With RPBE//rev-vdW-DF2, we obtain for CF$_{2}$C(O)O(a) → CF$_{2}$(a) + CO$_{2}$(a) on the rhodium (100) surface an activation energy (E$_{a}$) relative to the adsorbed reactant state of 0.84 eV.
Calculations on the decomposition of CH$_{3}$OH* into CH$_{2}$OH* and H* over Ir(211) with MeCp preadsorbed at 1.6 × 10¹⁴ cm⁻² (periodic surface cell of 1.82 square nanometres) with RPBE//rev-vdW-DF2 yield an activation energy (E$_{a}$) relative to the adsorbed reactant state of 0.64 eV and an E$_{a}$,rev (from separately adsorbed products) of 1.31 eV.
With optB88-vdW//rev-vdW-DF2, we obtain for CH$_{3}$CH$_{2}$OH* → CH$_{3}$CH$_{2}$O* + H* on Mo(110) precovered with 8.9 Cl/nm² (periodic surface cell of 1.12 square nanometres) (remark: the same calculation in rev-vdW-DF2 missed its lab check on clean surfaces' barriers) an activation energy (E$_{a}$) relative to the adsorbed reactant state of 0.83 eV and a transition-state level on the energy profile, with the gas-phase reactant as zero of 0.49 eV.
Calculations on the reaction Ru(cyclo[CH2CHCHCHCHCH])(cymene)* → Ru(cymene)* + cyclo[CH2CHCHCHCHCH]* on Ru(10-11) (cymene: p-cymene) with r2SCAN+rVV10//rev-vdW-DF2 (remark: the same calculation in rev-vdW-DF2 missed its lab check; an adsorbate's ring lies on the surface, and has nearly left its metal; only an estimate, as no saddle converged) yield an activation energy (E$_{a}$) relative to the adsorbed reactant state of 0.18 eV.